{"compound": "orthorhombic (Pca2_1) Hf0.5Zr0.5O2(001) ferroelectric capacitor with Ti-terminated TiN(111) electrodes at zero bias", "system": "8 cation planes thick, ordered alloy, rock-salt TiN strained to fit the film, abrupt single-domain model, polarization counted from cubic fluorite, polarized from bottom to top, with one O moved from the film's outermost layer into the electrode at the top interface, one per 79 Å², neutral cell", "method": "RPBE on r2SCAN+rVV10 geometries", "remark": "the same calculation in r2SCAN+rVV10 missed its lab check; an electrode reconstructed; the defect may be spread over several sites; the film became distorted at an interface", "film-to-electrode O transfer energy ΔE [eV]": 0.20}
{"compound": "RuAl/HfO2/RuAl capacitor (polar Pca2_1 (001) film, (110) electrodes, short-circuited)", "system": "8 cation planes thick, CsCl-type RuAl strained to fit the film, abrupt single-domain model, polarization counted from cubic fluorite, polarized from bottom to top, with one O moved from the film's outermost layer into the electrode at the top interface, one per 79 Å², neutral cell", "method": "RPBE on r2SCAN+rVV10 geometries", "remark": "the same calculation in r2SCAN+rVV10 missed its lab check", "film-to-electrode O transfer energy ΔE [eV]": 2.63}
{"compound": "orthorhombic (Pca2_1) HfO2(001) ferroelectric capacitor with O-terminated RuO2(100) electrodes at zero bias", "system": "8 cation planes thick, rutile RuO2 strained to fit the film, abrupt single-domain model, polarization counted from cubic fluorite, polarized from bottom to top, with one O moved from the film's outermost layer into the electrode at the bottom interface, one per 79 Å², neutral cell", "method": "PBEsol with a finer k-mesh on r2SCAN+rVV10 geometries", "remark": "the same calculation in r2SCAN+rVV10 missed its lab check; an electrode reconstructed", "film-to-electrode O transfer energy ΔE [eV]": 3.71}
{"compound": "orthorhombic (Pca2_1) ZrO2(001) ferroelectric capacitor with Ir(110) electrodes at zero bias", "system": "8 cation planes thick, fcc Ir strained to fit the film, abrupt single-domain model, polarization counted from cubic fluorite, polarized from bottom to top, with one O moved from the film's outermost layer into the electrode at the top interface, one per 80 Å², neutral cell", "method": "LDA on r2SCAN+rVV10 geometries", "remark": "the same calculation in r2SCAN+rVV10 missed its lab check; an electrode reconstructed; the defect may be spread over several sites; includes a change in the film far from the defect; includes a slide or shear of the stack", "film-to-electrode O transfer energy ΔE [eV]": 4.74}
{"compound": "orthorhombic (Pca2_1) Hf0.5Zr0.5O2(001) ferroelectric capacitor with Hf(0001) electrodes at zero bias", "system": "8 cation planes thick, ordered alloy, hcp Hf strained to fit the film, abrupt single-domain model, polarization counted from cubic fluorite, polarized from bottom to top, with one O moved from the film's outermost layer into the electrode at the top interface, one per 79 Å², neutral cell", "method": "PBEsol on r2SCAN+rVV10 geometries", "remark": "the same calculation in r2SCAN+rVV10 missed its lab check; the electrode is strained by up to 5.1%", "film-to-electrode O transfer energy ΔE [eV]": -0.55}
{"compound": "a shorted capacitor of polar (Pca21) Hf0.5Zr0.5O2 (001) between Ti-ended TiC(111) electrodes", "system": "8 cation planes thick, ordered alloy, rock-salt TiC strained to fit the film, abrupt single-domain model, polarization counted from cubic fluorite, polarized from bottom to top, with one O moved from the film's outermost layer into the electrode at the top interface, one per 79 Å², neutral cell", "method": "RPBE on r2SCAN+rVV10 geometries", "remark": "the same calculation in r2SCAN+rVV10 missed its lab check; an electrode reconstructed; the defect may be spread over several sites; the film became distorted at an interface", "film-to-electrode O transfer energy ΔE [eV]": 0.17}